Calculated properties

ordered Ta0.8Nb0.2W (P4/mmm) / MS1 / electronic DOS in a window of about ±0.2 eV centered on the Fermi energy 0.658 states/eV per atom
NbRuMo2 (Imm2) / PBEsol / electronic DOS in a window of about ±0.2 eV centered on the Fermi energy 0.963 states/eV per atom / mean Fermi velocity ⟨v_F⟩ 3.900 10⁵ m/s / G_Hill 107.2 GPa / modulus of elasticity (Hill average) 283.1 GPa / orientationally averaged unscreened plasma frequency 6.033 eV / direction-averaged ρλ 7.044 10⁻¹⁶ Ω m²